Computed values

PtTe₅ (space group P2/m, No. 10), (100)-oriented surface, 15.3 Å film
functional: hybrid DFT (HSE06)
remark: doubtful
density of states within about 0.2 eV of the Fermi energy: 0.384 states/eV per atom